{"compound": "Ga3AlP2N2", "space_group": "Pmm2", "method": "optB88-vdW", "remark": "doubtful: it includes the strain energy of another functional's geometry", "formation energy referenced to the Pmm2 phases of Ga3AlN4 and Ga3AlP4 [meV per atom]": 241.6}
{"compound": "HfPdGa2", "space_group": "P4/mmm, #123", "method": "DFT-PBEsol", "min. optical phonon freq. at Γ (imag. as negative) [cm^-1]": 100.8, "ρph(300 K) in the ab plane [μΩ cm]": 18.36, "phonon contribution to the c-axis resistivity at 300 K [μΩ cm]": 22.97, "λe-ph": 0.520, "mean free path le of conduction electrons at 300 K [nm]": 5.766}
{"compound": "ordered In0.25Ga0.75As", "space_group": "P3m1, #156", "method": "GFN1-xTB (tight binding)", "mean atomic volume [Å^3/atom]": 24.3}
{"compound": "SrCu2O2", "space_group": "I41/amd, #141", "system": "uniaxially strained by +0.8% along [110]", "method": "r2SCAN+D4", "min. optical phonon freq. at Γ (imag. as negative) [cm^-1]": 55.92, "directionally averaged long-wavelength refractive index": 2.362}
{"compound": "RuAl7", "space_group": "Cmmm, #65", "method": "DFT-PBEsol", "Debye temperature from elastic constants [K]": 429.7}
{"compound": "TiNBr", "space_group": "R-3m, #166", "system": "uniaxially strained by -1% along [11-20]", "method": "rVV10", "calculated direct gap Eg,dir [eV]": 1.126}
{"compound": "AlB3P4", "space_group": "R3m", "method": "DFT (r2SCAN)", "remark": "without LO-TO splitting", "maximum zone-center phonon frequency (no LO-TO splitting) [cm^-1]": 784}
{"compound": "CuAu-ordered In0.5Ga0.5P", "method": "GFN1-xTB (tight binding)", "mean atomic volume [Å^3/atom]": 24.1}
{"compound": "Sr2ZnGe3", "space_group": "Cm, #8", "method": "DFT-PBEsol", "polycrystalline longitudinal elastic wave velocity vl [km s⁻¹]": 3.909, "shear sound speed (polycrystalline) [km s⁻¹]": 2.260, "Debye temperature from elastic constants [K]": 262.6}
{"compound": "ordered Hf0.5Zr0.5O2", "space_group": "P21/c, #14", "method": "DFT (r2SCAN)", "ρ [g/cm³]": 7.308, "avg. NN distance rNN [Å]": 2.083, "cell parameter a [Å]": 5.823, "unit cell dimension b [Å]": 4.843, "unit cell dimension c [Å]": 5.821, "conventional unit cell angle β [degrees]": 112.5}
{"compound": "La2MnSn", "space_group": "R3m", "method": "PBEsol+DMFT", "remark": "not the ground state", "largest lasting magnetic moment of any d shell in the paramagnetic regime [μ_B]": 3.610, "largest equal-time local magnetic moment of any d shell [μ_B]": 3.739}
{"compound": "BaYB2O6", "space_group": "R-3", "method": "BLYP", "mean atomic volume [Å^3/atom]": 15.2}
{"compound": "Sr3Ga2SnPb", "space_group": "Imm2, #44", "method": "hybrid DFT (HSE06)", "min. optical phonon freq. at Γ (imag. as negative) [cm^-1]": 35.39}
{"compound": "CaIn2SnO6", "space_group": "R3", "system": "+0.75% biaxial strain in the (10-10) plane", "method": "DFT (r2SCAN)", "calculated direct gap Eg,dir [eV]": 2.436}
{"compound": "PtNi5", "space_group": "P4/mmm, #123", "system": "keeping the CoNi5 lattice", "method": "DFT (r2SCAN)", "magnetic moment [μB per atom]": 0.64}
{"compound": "RbKPdBr4", "space_group": "Pmmm, #47", "method": "DFT-PBEsol", "remark": "doubtful", "average ε∞": 3.124, "directionally averaged long-wavelength refractive index": 1.767}